Simulation summary

amorphous SiO2 of ordinary density, built by bond switching, one CH4 molecule, at one cell's bottleneck, in a ring of 7 Si and 7 O atoms, centred 2.22 Å from the nearest atom of the undisturbed glass, closest contact H to O 2.11 Å
functional: r2SCAN+rVV10
remark: not checked against measurements; the glass is a bond-switching model
barrier to permeation (highest point of the easiest path through the glass, relative to the free gas): 1.71 eV
barrier to diffusion (highest point of the easiest path through the glass, relative to the lowest site): 2.04 eV
zero-point correction to the barrier to permeation: 0.17 eV